Task: estimate the DFT (r2SCAN) result for CsCl-type ScRh.
Answer: ħω_p (r²SCAN) 4.53 eV, ρ(300 K) for 8 nm × 8 nm wire from r2SCAN 22.6 μΩ·cm, phonon-limited electrical resistivity at 77 K from the Ziman formula 0.52 μΩ·cm, τ_Drude (300 K, r2SCAN) 65.6 fs, r2SCAN phonon-limited TCR at 300 K 0.370 % per K and r2SCAN electrical resistivity anisotropy ratio (max/min) 1.00